First-principles data

Q: What does ωB97X-D3(BJ) give for the bimolecular gas-phase addition step HBr + WOF4 → W(OH)BrF4?
A: The H-Br distance (broken bond, in the product) is 3.24 Å, the H-Br Mayer bond order (broken bond, in the product) is 0.00, the W-Br distance (new bond in the product) is 2.45 Å, the W-Br Mayer bond order (new bond in the product) is 1.09, the H-O distance (new bond in the product) is 0.96 Å and the H-O Mayer bond order (new bond in the product) is 0.92.